Task: estimate the r²SCAN on HSE06 geometries result for an O vacancy (V_O) in sinoite (Si2N2O) (charge -1, spin 1/2, about C1 symmetry, nucleus: Si with 1 O at 1.63 Å and 3 N at 1.72 to 1.74 Å, 4.85 Å from the atom with the most spin).
Answer: spin density integrated over the atom's Voronoi cell 0.011 electrons

Task: estimate the r²SCAN on HSE06 geometries result for the Ga–vacancy pair (Ga_Si–V_Si) in Si (charge 0, spin 1/2, about Cs symmetry, nucleus: Si with 4 Si at 2.36 Å, 5.91 Å from the atom with the most spin, mean of 2 alike).
Answer: spin density integrated over the atom's Voronoi cell 0.016 electrons

Q: What does DD-PBE0 on HSE06 geometries give for an Al–vacancy defect pair (Al_Hf–V_O) in monoclinic HfO2 (charge +2, spin 1/2, on the O site with 3 Hf at a mean 2.08 Å, about C1 symmetry, nucleus: Hf with 7 O at 2.03 to 2.25 Å, 4.69 Å from the atom with the most spin)?
A: The spin density integrated over the atom's Voronoi cell is 0.002 electrons.

Q: What does DD-PBE0 on HSE06 geometries give for a N atom occupying an O lattice site (N_O) in cassiterite (SnO2) (charge +1, spin 1, about Cs symmetry, nucleus: Sn with 6 O at 2.05 to 2.11 Å, 4.96 Å from the atom with the most spin, mean of 2 alike) (remark: this charge is never the stable one)?
A: The spin density integrated over the atom's Voronoi cell is 0.000 electrons.